{"formula": "tetragonal Tl₂Cd₃Te₄", "sg": "P4̄m2, No. 115", "xc": "a fit to the RPA's screening (on r²SCAN's bands)", "inverse range of the screening [Å⁻¹]": 1.13}